amorphous InGaZnO4, O atom (bonded to 1 In, 1 Ga and 1 Zn at 1.80 to 2.18 Å), defect-free, quenched sample 2
functional: r2SCAN with semicore states
remark: such values missed their lab check; a learned potential made the glass
NQCC C_Q for ¹⁷O: 5.60 MHz